* Ru80P20 (amorphous), melt-quenched: LDA on PBEsol geometries (remark: a learned potential made the glass) density of states at the Fermi energy N(E_F) 0.88 states/(eV atom)
* IrAl (Pm-3m), randomly placed Ir vacancies, 2.8 per 100 lattice sites, or 6% of the Ir sites: LDA on PBEsol geometries DOS at E_F 0.16 states/(eV atom)